r2SCAN ΔSCF on r2SCAN+rVV10 geometries predicts that a Ga atom (in C4H10Ga; bonded to 2 C, and to 2 O of the surface) of reacted GaEt3 (split into C4H10Ga (on O) and C2H5 (on Ga)) on bare a-InGaZnO₄ (coverage 0.86 × 10¹⁴ cm⁻²) (remark: its lab check passed, but had no case like this; one small patch, and a learned potential made the glass; other products may be lower) has a ΔEB(Ga 2p3/2) relative to the substrate line of -0.85 eV, a Ga 2p3/2 CLS in the initial-state approximation, relative to the substrate peak of -0.66 eV and a ΔBE_final(Ga 2p3/2) vs. substrate peak of -0.19 eV.